Computed values

Task: estimate the r2SCAN+rVV10 result for a neutral Si atom on As's site in clean InAs(110) (1.57 nm² cell).
Answer: q$_{Bader}$(Si), first atomic layer -0.36 e, Si Bader charge, second atomic layer -0.41 e, Bader atomic charge of Si in layer 3 -0.43 e, silicon Bader charge, fourth atomic layer -0.41 e and Si Bader charge, sixth atomic layer -0.41 e

Q: What does r2SCAN+rVV10 give for Si at an interstitial site (Si$_{i}$) in rhombohedral Bi$_{2}$Se$_{3}$?
A: The Bader charge of the Si atom in charge state +4 is 2.25 e and the Bader charge of the Si atom in charge state +2 is 1.45 e.